Computed values

crystal & space group & system & method & remark & hole mass (harmonic mean over directions) [m_e] \\
\hline
Pb3Zr2TiO9 & Pm & - & DFT-PBEsol & - & 0.558 \\
h-BN & P63/mmc & +2% biaxial strain in the (0001) plane & DFT (LDA) & doubtful & 0.923 \\